When a neutral Pd vacancy (Vac_Pd) in V₆RuPd (Pm3̄) (32-atom supercell) is calculated with r²SCAN+D3(BJ), the density of states within about 0.4 eV of the Fermi level is 0.970 states/eV per atom.